Task: estimate the DFT-r2SCAN result for the Zr(Hf)–Zr(Hf) pair in m-hafnium dioxide.
Answer: E(d = 4.54 Å) − E(nearest pair) for q = 0 (lowest found) 0.00 eV

Q: What does DFT-r2SCAN give for the Y(Zr)–La(Zr) pair in monoclinic zirconium oxide (space group No. 14)?
A: The E(d = 4.56 Å) − E(nearest pair) for q = -2 (lowest found) is -0.03 eV.

Q: What does DFT-r2SCAN give for the Si(Ga)–Li(Ga) pair in GaN (gallium(III) nitride)?
A: The E(d = 4.5 Å) − E(nearest pair) for q = -1 (lowest found) is 0.38 eV.

Q: What does DFT-r2SCAN give for Ge on Si's site next to Si on C's site in 4H-SiC (space group P63mc) (remark: Ge_Si–Si_C(0) can rearrange into a lower defect)?
A: The E(d = 3.61 Å) − E(nearest pair) for q = 0 (lowest found) is 0.09 eV.